DFT results

Formula	Symmetry	Case	Method	Remark	Formation energy with Fermi level in mid gap [eV]
calcium magnesium diphosphate (CaMgP2O7)	P-1	vacancy on the Ca sublattice, at the chemical potential limit most favorable to the defect	r²SCAN with HSE06 band edges	-	-0.28
monocalcium gallate (CaGa2O4)	Pna2_1	Ca interstitial, at the chemical potential limit most favorable to the defect	r²SCAN with HSE06 band edges	further charges may be stable	0.49
disilver trioxide (Ag2O3)	Fdd2	Tm incorporated on the Ag sublattice, at the chemical potentials of the host's decomposition phases	r²SCAN with HSE06 band edges	-	0.55
SrCa4O5	C2/m	O vacancy, site 2c at 0 0 0.5, in the growth that favours it most	r²SCAN with HSE06 band edges	further charges may be stable	-0.07
barium germanide Ba2Ge	Pnma	Co incorporated on the Ba sublattice, 4c site (0.02, 0.25, 0.17), most favorable growth conditions for this defect	r²SCAN with HSE06 band edges	further charges may be stable	2.12
magnesium aluminum selenide Mg2Al2Se5	P-3m1	Be incorporated on the Al sublattice, at the chemical potential limit most favorable to the defect	r²SCAN+rVV10 with HSE06 band edges	further charges may be stable	-0.13
Ag2Zr(SeO3)2F2	Cmce	Cl incorporated on the O sublattice, Wyckoff site 8f, x = 0, y = 0.24, z = 0.92, chemical potentials fixed by the decomposition phases	r²SCAN with HSE06 band edges	-	1.22
zinc molybdenum oxide ZnMo2O7	P2_1	Cl incorporated on the O sublattice, at (0.25, 0.79, 0.41) on Wyckoff site 2a, growth optimized to form this defect	r²SCAN with HSE06 band edges	-	1.03
rubidium antimonide RbSb2	C2/m	vacancy on the Rb sublattice, at the chemical potential limit most favorable to the defect	r²SCAN+rVV10 with HSE06 band edges	-	0.57
21R-carborundum	R3m	C interstitial, at the chemical potential limit most favorable to the defect	r²SCAN with HSE06 band edges	-	6.20
BaSi2O5	C2/c	Ba vacancy, site 8f at 0.16 0.45 0.44, in the growth that favours it most	r²SCAN with HSE06 band edges	further charges may be stable	1.63
barium gold phosphide BaAu2P4	Fddd	H interstitial, at the chemical potential limit most favorable to the defect	r²SCAN with HSE06 band edges	further charges may be stable	1.10
magnesium chromate(VI) (MgCrO4)	Cmcm	Al incorporated on the Mg sublattice, at the chemical potentials of the host's decomposition phases	r²SCAN with HSE06 band edges	further charges may be stable	0.64
beta-gallium monosulfide	-	F incorporated on the S sublattice, at the chemical potential limit most favorable to the defect	r²SCAN+rVV10 with HSE06 band edges	-	1.72
holmium molybdenum boride HoMoB4	Pbam	Al incorporated on the B sublattice, Wyckoff position 4h (0.21, 0.81, 0.5), at the chemical potential limit most favourable to the defect	r²SCAN with HSE06 band edges	-	2.35
rubidium palladium selenide Rb2Pd3Se4	Fddd	As incorporated on the Se sublattice, at the chemical potential limit most favorable to the defect	r²SCAN+rVV10 with HSE06 band edges	-	0.90